{"compound": "a Si vacancy near the interface of Si4O5N2 on Si(001)", "system": "5.1 Å into the Si from interface 1, at a site bonded to 4 Si", "method": "DFT (r2SCAN)", "remark": "one site in one model; one charge is only metastable; a nearby site is lower; a lower state of another sort isn't counted; the same calculation in HSE06 missed its lab check", "trap energy E_T − E_V for the 0/-1 transition, referenced to the Si valence band [eV]": 0.87}
{"compound": "clean nickel (111) surface", "system": "ordered monolayer of the sulfonic acid C12H26O3S (R-SO3H → RSO3* + ½ H2, R = dodecyl), 3.21 molecules/nm², 1 per cell", "method": "r²SCAN+rVV10 on rev-vdW-DF2 geometries", "remark": "not checked against measurements; uncertain by about 0.2 μB", "spin moment change Δm_s of the FM slab on coating [μB per molecule]": 0.2}
{"compound": "ligand redistribution TaH2(CH3)Cl2(g) + SiH4(g) → TaH3Cl2(g) + SiH3CH3(g)", "method": "r²SCAN-D4//ωB97X-D3(BJ)", "remark": "not checked against measurements", "enthalpy change of the reaction at 298 K [kJ mol⁻¹]": 7.3}
{"compound": "Al1 As1", "space_group": "F-43m", "system": "Cu interstitial at the Al core of the perfect 60° dislocation, Burgers vector 1/2⟨110⟩, line along ⟨110⟩, glide plane (111), core structure: glide set, with a 5/7 ring and a single period, one defect per 16.1 Å of line", "method": "HSE06 on r²SCAN geometries", "remark": "not checked against measurements; includes the potential of a charged line, which depends on the cell", "+1/0 charge-state transition energy at the dislocation core, referenced to the bulk valence band edge [eV]": 0.87, "0/-1 charge-state transition energy at the dislocation core, referenced to the bulk valence band edge [eV]": 1.02}
{"compound": "OH-terminated anatase TiO2(001) (4.7 terminal OH nm⁻²)", "system": "C atom (bonded to H and 2 C; one of 4 alike) of intact adsorbed benzotriazole, coverage = 0.78/nm2", "method": "PBEsol ΔSCF on r²SCAN+rVV10 geometries", "remark": "its lab check passed, but had no case like this; the real surface's full reconstruction is left out", "C 1s core ionization energy (relative to the vacuum level of the surface with no adsorbate, calibrated using one experimental peak) [eV]": 290.55}
{"compound": "amorphous In-Ga-O with In:Ga = 1:2", "system": "nearest metal to an H on metal at interstitial H (charge -1)", "method": "HSE06 ΔSCF on r²SCAN geometries", "remark": "not checked against measurements; a learned potential made the glass; without the cell's charged background, about 0.2 eV higher per unit of positive charge; some sites include a lasting rearrangement of the glass; most sites probably have a lower form", "mean shift in Ga 2p core-electron binding energy (ΔCEBE) across 22 sites where the atom is gallium, measured from that element's average in the defect-free film [eV]": -0.31, "Ga 2p CLS (min. of 22 Ga sites, site BE minus average Ga BE in the defect-free film) [eV]": -0.61, "E_b(Ga 2p, highest of 22 Ga sites) − E_b(Ga 2p, defect-free film mean) [eV]": 0.14, "Ga 2p core-level shift (CLS) from the mean Ga 2p binding energy of the defect-free film, averaged over the 8 sites with 3 O and 1 H nearest neighbours [eV]": -0.35, "Ga 2p core-level shift (CLS) from the mean Ga 2p binding energy of the defect-free film, averaged over the 12 sites with 4 O and 1 H nearest neighbours [eV]": -0.29, "mean shift in In 3d core-electron binding energy (ΔCEBE) across 10 sites where the atom is indium, measured from that element's average in the defect-free film [eV]": -0.12}
{"compound": "isolated Ni(ads) at step B (triangular microfacet) of Ru(0001)", "method": "r²SCAN+rVV10", "remark": "this method missed its lab check on metal adatoms; the slab's magnetism may be an artefact", "E_ads(step foot) relative to the gas-phase atom (negative = exothermic) [eV]": -4.577}
{"compound": "corundum (Al2O3)", "system": "F-Zr pair (F_{O}–Zr_{Al}), charge -1, spin 1/2, about C1 symmetry, nucleus: O with 4 Al at 1.88 to 1.98 Å, 3.3 Å from the atom with the most spin", "method": "r²SCAN on HSE06 geometries", "¹⁷O quadrupole coupling constant [MHz]": 2.21, "Voronoi spin population of the atom [electrons]": 0.060}